Calculated properties

DFT-LDA run on tin disulfide (space group #227) (remark: doubtful: it includes the strain energy of another functional's geometry) finished: ΔE vs. 1T structure = 3.75 meV atom⁻¹
HISS+SOC run on tin diselenide (space group #227) (remark: doubtful: it includes the strain energy of another functional's geometry) finished: ΔE vs. 1T structure = 2.40 meV atom⁻¹